- orthorhombic SiGeS2Se2 [Imma, #74]: SOGGA (remark: doubtful: it includes the strain energy of another functional's geometry) energy of mixing from SiSSe and GeSSe in the Cmmm structure 0.284 meV/atom